NiC4N2H8O4 [C2/m, no. 12] / DFT (r2SCAN) / conduction-band effective mass 1.70 m0
BaSrSnTe3 [C2, no. 5] / DFT (r2SCAN) / conduction-band effective mass 0.27 m0
Cs2SrMgBi2 [P-4m2, no. 115] / DFT (r2SCAN) / conduction-band effective mass 0.14 m0
Rb2GeClI3 [Immm] / DFT (r2SCAN) / conduction-band effective mass 0.13 m0